DFT results

According to GGA-PBEsol, the point defect Si_Al (14-fold site) in monoclinic LaCr₄Al₈ (C2/m, #12) (1 of 16 replaced) has a density of electronic states g(E) within roughly 0.4 eV on either side of the Fermi level of 0.789 states/eV per atom and a spin polarisation in the vicinity of the Fermi level of -4.33 %.
At the PBEsol+DMFT level, the point defect In_Co in face-centered cubic Co (1 of 27 replaced) shows a maximum long-time d-shell magnetic moment in the paramagnetic phase of 0.898 Bohr magnetons and a max. instantaneous d moment of 1.668 Bohr magnetons.
According to r2SCAN+SOC, the (010) surface of Sr3InAlSi2 (Imm2) (4.8 Å film) has a density of electronic states g(E) within roughly 0.2 eV on either side of the Fermi level of 0.892 states/eV per atom.
At the SevenNet-l3i5 (machine-learned potential) level, tetragonal Sc₃Zn₂Ga (P4/mmm, #123) shows a softest optical mode frequency at q = 0 (negative if unstable) of 84.99 cm⁻¹.
According to HSE, the point defect Sc_Ti (site 2 of 2) in hexagonal Ti₄InC₂P (P6̄m2, #187) (1 of 16 replaced) has a density of electronic states g(E) within roughly 0.4 eV on either side of the Fermi level of 0.367 states/eV per atom.
According to HSE, hexagonal Ca₃Au₂AgIn₃ (P6̄2m, #189) has a theoretical bandgap of 0.00 eV.
According to SG4, a (1 0 0)-oriented tetragonal TiNi₂Al₅ surface (I4/mmm, #139) (3.9 Å thick layer) (remark: doubtful: it includes the strain energy of another functional's geometry) has a surface energy per unit area of 2.05 J/m².
At the PET-OMat-S (machine-learned potential) level, the (100) surface of PuAl4 (Imma) (6.6 Å film) (remark: not the ground state) shows a surface energy per unit area of 1.16 J/m².
At the PET-OMAD-S (machine-learned potential) level, a (101̄0)-oriented trigonal LiYCu₂P₂ surface (P3̄m1, #164) (3.4 Å thick layer) shows a surface energy per unit area of 1.67 J/m².
According to GGA-PBEsol, orthorhombic NiAu₆Cu₅ (Immm, #71) (remark: without LO-TO splitting) has a highest-frequency Γ mode without LO–TO splitting of 212 cm⁻¹.
According to GGA-PBEsol, the (001) surface of WPt3 (Pmmn) (9.7 Å film) has a density of electronic states g(E) within roughly 0.2 eV on either side of the Fermi level of 0.704 states/eV per atom.
At the r2SCAN+SOC level, the point defect In_Ga in tetragonal Zn₂Ga (I4/mmm, #139) (1 of 9 replaced) shows a density of electronic states g(E) within roughly 0.4 eV on either side of the Fermi level of 0.236 states/eV per atom.